Simulation summary

(10-1) Ge3Si13 surface in P1; r²SCAN (remark: may be polar); surface energy γ: 1.6 J/m²
Cd2Sn2SbP3 in C2; AMSET without the carriers' screening of phonons (r2SCAN's bands fitted to HSE06's, with spin-orbit coupling); Fröhlich scattering fraction for holes in the impurity-free crystal at 600 K: 89 %; ratio of the maximum p-type power factor along the best axis to the worst-axis power factor at the same carrier concentration (AMSET, 600 K): 1.3; p-type PF_max (AMSET, best axis, 600 K): 35.3 μW/(cm K²); AMSET-predicted p-type electrical conductivity at a carrier density of 10¹⁹ cm⁻³ and T = 600 K: 88 S/cm; hole drift mobility μ computed using AMSET at a carrier density of 10¹⁹ cm⁻³ and 600 K: 55 cm² V⁻¹ s⁻¹